Computed values

- AlH3(N(CH3)3) on the I-covered Mo(110) surface (5.3 I nm⁻²), slab area 1.12 × 10⁻¹⁴ cm² per cell: rev-vdW-DF2 (remark: it may split as it lands) adsorbate net charge from Bader charge analysis 0.08 e, work-function difference between the surface with and without the adsorbate -0.83 eV, maximum harmonic vibrational wavenumber of the adsorbate 3040 1/cm
- NO adsorbed on the (0001) surface of ruthenium precovered with 1.3 dmpd per nm², 1.59 nm² cell, dmpd: 2,4-dimethylpentadienyl: rev-vdW-DF2 adsorbate net charge from Bader charge analysis -0.73 e, work-function difference between the surface with and without the adsorbate 0.18 eV, maximum harmonic vibrational wavenumber of the adsorbate 1356 1/cm
- Si2Cl6 adsorbed on Si-terminated Mo3Si(110) precovered with 8.9 Si per nm², 1.35 nm² cell: rev-vdW-DF2 adsorbate net charge from Bader charge analysis -0.07 e, work-function difference between the surface with and without the adsorbate -0.08 eV, maximum harmonic vibrational wavenumber of the adsorbate 581 1/cm